First-principles data

r²SCAN gives Y4BSe2S (space group #119) an Y 4d electron count per atom (filled states) of 2.0, a B 2p electron count per atom (filled states) of 2.6, an occupied B 2p band center relative to the Fermi level of -1.18 eV, a Se 4p electron count per atom (filled states) of 4.6, an occupied Se 4p band center relative to the Fermi level of -4.76 eV and a S 3p electron count per atom (filled states) of 4.7.

r²SCAN+U gives BaLa4Cu5O12 (space group #83) a Cu 3d electron count per atom (filled states) of 9.2, an occupied Cu 3d band centre relative to the VBM of -3.77 eV, an O 2p electron count per atom (filled states) of 5.0 and an occupied O 2p band centre relative to the VBM of -2.67 eV.

r²SCAN gives NbNi4Zn3 (space group #166) a Nb 4d electron count per atom (filled states) of 4.6, an occupied Nb 4d band center relative to the Fermi level of -3.18 eV, a Ni 3d electron count per atom (filled states) of 9.0, an occupied Ni 3d band center relative to the Fermi level of -2.08 eV, a Zn 3d electron count per atom (filled states) of 10 and an occupied Zn 3d band center relative to the Fermi level of -7.41 eV.

r²SCAN predicts that TmZnSn2 (space group #129) has a Tm 5d electron count per atom (filled states) of 2.5, an occupied Tm 5d band center relative to the Fermi level of -2.49 eV, a Zn 3d electron count per atom (filled states) of 10, an occupied Zn 3d band center relative to the Fermi level of -7.80 eV, a Sn 5s electron count per atom (filled states) of 1.4 and an occupied Sn 5s band center relative to the Fermi level of -7.45 eV.

r²SCAN predicts that TiNiP2 (space group #129) has a Ti 3d electron count per atom (filled states) of 3.1, an occupied Ti 3d band center relative to the Fermi level of -2.70 eV, a Ni 3d electron count per atom (filled states) of 8.9, an occupied Ni 3d band center relative to the Fermi level of -2.58 eV, a P 3p electron count per atom (filled states) of 3.6 and an occupied P 3p band center relative to the Fermi level of -5.01 eV.

r²SCAN gives LaPd2F11 (space group I4/mcm) a F 2p electron count per atom (filled states) of 5.5 and an occupied F 2p band centre relative to the VBM of -2.83 eV.

r²SCAN predicts that SrTiO3 (space group #11) has a Ti 3d electron count per atom (filled states) of 2.0, an occupied Ti 3d band centre relative to the VBM of -2.27 eV, an O 2p electron count per atom (filled states) of 5.0 and an occupied O 2p band centre relative to the VBM of -1.49 eV.

r²SCAN predicts that Y5Te (space group #123) has an Y 4d electron count per atom (filled states) of 2.1, an occupied Y 4d band center relative to the Fermi level of -1.20 eV, a Te 5s electron count per atom (filled states) of 1.6, an occupied Te 5s band center relative to the Fermi level of -12.65 eV, a Te 5p electron count per atom (filled states) of 4.5 and an occupied Te 5p band center relative to the Fermi level of -4.38 eV.

r²SCAN gives RbSnPO4 (space group #11) a P 3p electron count per atom (filled states) of 1.1, an occupied P 3p band centre relative to the VBM of -5.34 eV, an O 2p electron count per atom (filled states) of 5.0 and an occupied O 2p band centre relative to the VBM of -3.16 eV.

r²SCAN predicts that Na2Cu2Zr3S8 (space group #12) has a Cu 3d electron count per atom (filled states) of 9.6, an occupied Cu 3d band centre relative to the VBM of -2.48 eV, a Zr 4d electron count per atom (filled states) of 2.7, a S 3p electron count per atom (filled states) of 4.8 and an occupied S 3p band centre relative to the VBM of -3.09 eV.

r²SCAN+rVV10 predicts that FrAs4O6Cl (space group P6/mmm) has a Cl 3p electron count per atom (filled states) of 5.7 and an occupied Cl 3p band centre relative to the VBM of -0.97 eV.

r²SCAN gives LaPt2SbAs (space group P4/nmm) an As 4p electron count per atom (filled states) of 3.5 and an occupied As 4p band center relative to the Fermi level of -4.37 eV.

r²SCAN+rVV10 predicts that Tl3CmS3 (space group #11) has a Tl 6s electron count per atom (filled states) of 1.8, an occupied Tl 6s band centre relative to the VBM of -4.41 eV, a Tl 6p electron count per atom (filled states) of 1.0, a Cm 6d electron count per atom (filled states) of 1.9, a Cm 5f electron count per atom (filled states) of 7.1 and a centroid of the occupied Cm 5f PDOS (VBM set to zero) of -2.34 eV.

r²SCAN+rVV10 predicts that C5H8Cl3MnNO (space group P21/c) has a N 2p electron count per atom (filled states) of 2.8, an occupied N 2p band centre relative to the VBM of -7.33 eV, a H 1s electron count per atom (filled states) of 0.5, an occupied H 1s band centre relative to the VBM of -7.23 eV, a Mn 3d electron count per atom (filled states) of 5.2 and an occupied Mn 3d band centre relative to the VBM of -1.95 eV.

r²SCAN predicts that NaCl-type LuS has a Lu 5d electron count per atom (filled states) of 2.4, a Lu 4f electron count per atom (filled states) of 14, an occupied Lu 4f band center relative to the Fermi level of -6.25 eV, a S 3p electron count per atom (filled states) of 4.6 and an occupied S 3p band center relative to the Fermi level of -6.13 eV.

r²SCAN+rVV10 predicts that La3AuSnSe7 (space group P63) has a La 5d electron count per atom (filled states) of 1.8, a La 4f electron count per atom (filled states) of 0.2, an occupied La 4f band centre relative to the VBM of -1.30 eV, an Au 5d electron count per atom (filled states) of 9.5, an occupied Au 5d band centre relative to the VBM of -3.47 eV and a Sn 5s electron count per atom (filled states) of 1.2.

r²SCAN predicts that Au3InGe (space group P21/m) has an Au 5d electron count per atom (filled states) of 9.6, an occupied Au 5d band center relative to the Fermi level of -4.84 eV, an In 5s electron count per atom (filled states) of 1.5, an occupied In 5s band center relative to the Fermi level of -5.25 eV, an In 5p electron count per atom (filled states) of 2.0 and an occupied In 5p band center relative to the Fermi level of -3.80 eV.

r²SCAN gives Ti8Bi2Te (space group #12) a Te 5s electron count per atom (filled states) of 1.7, an occupied Te 5s band center relative to the Fermi level of -13.29 eV, a Te 5p electron count per atom (filled states) of 4.3 and an occupied Te 5p band center relative to the Fermi level of -5.22 eV.

r²SCAN predicts that BaPt2SnSb (space group #11) has a Sn 5p electron count per atom (filled states) of 2.9, an occupied Sn 5p band center relative to the Fermi level of -3.24 eV, a Sb 5s electron count per atom (filled states) of 1.7, an occupied Sb 5s band center relative to the Fermi level of -9.72 eV, a Sb 5p electron count per atom (filled states) of 3.6 and an occupied Sb 5p band center relative to the Fermi level of -3.67 eV.

r²SCAN gives ScTiAg (space group #129) a Sc 3d electron count per atom (filled states) of 1.9, an occupied Sc 3d band center relative to the Fermi level of -1.29 eV, a Ti 3d electron count per atom (filled states) of 2.9, an occupied Ti 3d band center relative to the Fermi level of -1.08 eV, an Ag 4d electron count per atom (filled states) of 9.8 and an occupied Ag 4d band center relative to the Fermi level of -5.14 eV.

r²SCAN predicts that Sc4CuC2S (space group P-6m2) has a S 3p electron count per atom (filled states) of 4.8 and an occupied S 3p band center relative to the Fermi level of -4.23 eV.

r²SCAN predicts that Nb4SnC2As (space group #187) has a Nb 4d electron count per atom (filled states) of 4.1, an occupied Nb 4d band center relative to the Fermi level of -3.47 eV, a Sn 5s electron count per atom (filled states) of 1.4, an occupied Sn 5s band center relative to the Fermi level of -7.97 eV, a Sn 5p electron count per atom (filled states) of 2.7 and an occupied Sn 5p band center relative to the Fermi level of -3.54 eV.

r²SCAN predicts that SrGaSbO (space group #186) has a Ga 4s electron count per atom (filled states) of 1.0, an occupied Ga 4s band centre relative to the VBM of -6.91 eV, a Ga 4p electron count per atom (filled states) of 1.7, an occupied Ga 4p band centre relative to the VBM of -4.32 eV, a Sb 5s electron count per atom (filled states) of 1.5 and an occupied Sb 5s band centre relative to the VBM of -9.19 eV.

r²SCAN+U predicts that CeIn3Br6 (space group #14) has a Ce 5d electron count per atom (filled states) of 1.6, a Ce 4f electron count per atom (filled states) of 1.2, an occupied Ce 4f band centre relative to the VBM of -0.11 eV, an In 5s electron count per atom (filled states) of 1.9, an occupied In 5s band centre relative to the VBM of -2.47 eV and an In 5p electron count per atom (filled states) of 0.8.

r²SCAN+rVV10 predicts that Cs2CaSnCl6 (space group #225) has a Cs 5p electron count per atom (filled states) of 6.0, an occupied Cs 5p band centre relative to the VBM of -7.52 eV, a Sn 5s electron count per atom (filled states) of 1.9, an occupied Sn 5s band centre relative to the VBM of -4.24 eV, a Sn 5p electron count per atom (filled states) of 1.3 and a Cl 3p electron count per atom (filled states) of 5.7.

r²SCAN+rVV10 gives KAgHgSe2 (space group C2/m) a Se 4p electron count per atom (filled states) of 5.0 and an occupied Se 4p band centre relative to the VBM of -2.46 eV.

r²SCAN predicts that SrPdGa4 (space group Cmcm) has a Pd 4d electron count per atom (filled states) of 9.3, an occupied Pd 4d band center relative to the Fermi level of -3.77 eV, a Ga 4s electron count per atom (filled states) of 1.2, an occupied Ga 4s band center relative to the Fermi level of -5.92 eV, a Ga 4p electron count per atom (filled states) of 2.1 and an occupied Ga 4p band center relative to the Fermi level of -2.94 eV.

r²SCAN gives Ir4Si5 (space group #11) an Ir 5d electron count per atom (filled states) of 8.1, an occupied Ir 5d band center relative to the Fermi level of -3.78 eV, a Si 3p electron count per atom (filled states) of 2.7 and an occupied Si 3p band center relative to the Fermi level of -4.98 eV.

r²SCAN gives Mn3Ni20P6 (space group Fm-3m) a Mn 3d electron count per atom (filled states) of 5.5, an occupied Mn 3d band center relative to the Fermi level of -3.17 eV, a Ni 3d electron count per atom (filled states) of 8.9, an occupied Ni 3d band center relative to the Fermi level of -2.28 eV, a P 3p electron count per atom (filled states) of 3.8 and an occupied P 3p band center relative to the Fermi level of -6.26 eV.

r²SCAN+U+rVV10 predicts that Tl2CdMnCl6 (space group #148) has a Tl 6s electron count per atom (filled states) of 2.0, an occupied Tl 6s band centre relative to the VBM of -3.34 eV, a Tl 6p electron count per atom (filled states) of 0.7, a Cd 4d electron count per atom (filled states) of 10, an occupied Cd 4d band centre relative to the VBM of -7.54 eV and a Mn 3d electron count per atom (filled states) of 5.2.

r²SCAN predicts that Y4Ga2S (space group #12) has an Y 4d electron count per atom (filled states) of 2.0, an occupied Y 4d band center relative to the Fermi level of -2.02 eV, a Ga 4s electron count per atom (filled states) of 1.2, an occupied Ga 4s band center relative to the Fermi level of -6.23 eV, a Ga 4p electron count per atom (filled states) of 2.5 and an occupied Ga 4p band center relative to the Fermi level of -1.67 eV.

r²SCAN predicts that TiNbZnSn (space group Pmmm) has a Ti 3d electron count per atom (filled states) of 3.0, an occupied Ti 3d band center relative to the Fermi level of -1.60 eV, a Nb 4d electron count per atom (filled states) of 4.7, an occupied Nb 4d band center relative to the Fermi level of -2.02 eV, a Zn 3d electron count per atom (filled states) of 9.9 and an occupied Zn 3d band center relative to the Fermi level of -7.61 eV.